Computed values

When the reaction O-H* + GaMe3 → O-GaMe2* + CH4 (first ligand exchange) on α-Al2O3(0001) hydroxylated to 5.1 terminal OH/nm² and 5.1 bridging OH/nm² (slab area 1.37 nm² per cell) is calculated with HSE06-D3(BJ)//r2SCAN+rVV10, the lowest unoccupied energy level of the product slab with respect to vacuum, without any gaseous by-product is -1.30 eV.